First-principles data

amorphous SiO$_{2}$ surface with an OH density of 4.1 nm⁻², Si2Cl6 adsorbed on a full inhibitor layer of (dimethylamino)trimethylsilane (bound by SiMe3(NMe2) + H* → SiC3H9* + C2H7N; 2.8 per nm²), 1.45 nm² slab cell, gas phase at 10 Pa by transition-state theory on HSE06-D3(BJ)//r2SCAN+rVV10 (remark: not checked against measurements; one patch of a glass that a learned potential made; the slab has a lower form; with estimated vibrations) → log10 of the fractional coverage of physisorbed or chemisorbed intact molecules in equilibrium with the gas at 400 °C, not counting reactions -9.1
a-Si$_{3}$N$_{4}$ with 4.3 NH$_{2}$/nm² and 4.3 NH/nm², MoCl5 adsorbed on a full inhibitor layer of trichloro(propyl)silane (bound by Si(nPr)Cl3 + H* → SiC3H7Cl2* + HCl; 2.6 per nm²), 1.16 nm² slab cell, gas phase at 10 Pa by transition-state theory on optB88-vdW//r2SCAN+rVV10 (remark: not checked against measurements; one patch of a glass that a learned potential made; the slab has a lower form; with estimated vibrations) → log10 of the fractional coverage of physisorbed or chemisorbed intact molecules in equilibrium with the gas at 400 °C, not counting reactions -6.4